Computed values

Nb2InO4F2 [I4_1/amd] by r2SCAN -> max. atomic moment 0.26 μB, volume magnetization μ0M 0.08 T, Fermi-level spin polarization magnitude 99 %, energy change from FM to the most stable non-FM ordering 15 meV per magnetic atom
Cs2Ge2Te5 (111) surface [P2_13] by r²SCAN+rVV10 (remark: may be polar) -> E_surf 0.23 J m-2
Cd4Ba9Sb8Te [Pbam] by r²SCANh -> enthalpy of formation -1.19 eV per atom
Ga2SiS [I-42d], temperature: 300 by HSE06 -> κL,c (300 K, BTE, HSE06) 12.98 W/(m·K)
calcium titanium tantalum nitride Ca6Ti3Ta5N14 [P-3m1] by r²SCAN, from the optical spectrum -> ħω_p (Drude) 3.53 eV
Cs2GeCl2F2 [Pnma] by r2SCAN -> electronic contribution to the dielectric constant from r2SCAN 2.72
GaCuGeSiAs2P2 [P1] by HSE06 -> computed band gap Eg 1.01 eV
gamma-selenium(IV) oxide (012) surface [Pmc2_1] by r²SCAN+rVV10 (remark: may be polar) -> E_surf 0.70 J m-2
Ge3Te2Se [P-3m1], (10-12) surface by r²SCAN+rVV10 -> VBM depth below vacuum 4.39 eV
Cs4Te3SeS2 [P-1] by DD-r²SCANH with spin-orbit coupling -> computed band gap Eg 1.98 eV
CsSrAsO3 [P3] by r2SCAN -> enthalpy of formation -2.20 eV per atom
scandium tin sulfide Sc2SnS5 [C2/m], temperature: 300 by HSE06 -> κL,c (300 K, BTE, HSE06) 3.55 W/(m·K)
Tb4Sc3Se7 [R-3m], (01-18) surface by r2SCAN -> E_surf 0.72 J m-2
SiP6SeCl2 [P2_1/c], gap: HSE06, wavelength: 589, thickness: 500 by r2SCAN -> computed Kane energy at the minimum direct band gap 1.28 eV
radium technetium oxide RaTcO3 [P6_3/mmc] by r2SCAN -> cell volume per atom 14.5 Å^3/atom
V6W3Zn [P4/mmm] by r2SCAN -> max. atomic moment 0.75 μB, volume magnetization μ0M 0.00 T, Fermi-level spin polarization magnitude 0.00 %, energy change from FM to the most stable non-FM ordering -9 meV per magnetic atom